6-layer stack of BN in Ab Bc Ab Ca Ab Bc stacking, sites lettered from the bottom, anions in capitals by rev-vdW-DF2 with spin-orbit coupling (remark: not checked against measurements) -> share of the valence band maximum on layer 6 from the bottom 0.00 %, conduction band minimum relative to the vacuum above (at M) -1.651 eV, share of the conduction band minimum on layer 1 from the bottom 5 %, share of the conduction band minimum on layer 2 from the bottom 36 %, share of the conduction band minimum on layer 3 from the bottom 22 %, share of the conduction band minimum on layer 4 from the bottom 17 %